r2SCAN meta-GGA run on LaWN3 (C2/m) finished: hole mass (harmonic mean over directions) = 0.695 m_e
mBEEF run on CaNaAuGeS4 (C2), -4.5% biaxial strain in the (010) plane finished: hole mass (harmonic mean over directions) = 0.871 m_e
r2SCAN meta-GGA run on C14H10Br2 (#14), at 1 GPa finished: hole mass (harmonic mean over directions) = 5.580 m_e
r2SCAN+D3(BJ) run on SrHOI (#186) finished: hole mass (harmonic mean over directions) = 0.885 m_e
HSE06+D3(BJ) run on C4H6I2N2Zn (Cmcm) (remark: doubtful) finished: hole mass (harmonic mean over directions) = 1.177 m_e
MS2 run on Cs2PbHgCl6 (#225), -2.4% uniaxial strain along [111] finished: hole mass (harmonic mean over directions) = 0.481 m_e
HLE17 run on C4H12I4N2 (#2), at 3 GPa finished: hole mass (harmonic mean over directions) = 1.467 m_e
r2SCAN+D3(BJ) run on C4H5BrAtN3 (#2) finished: hole mass (harmonic mean over directions) = 4.941 m_e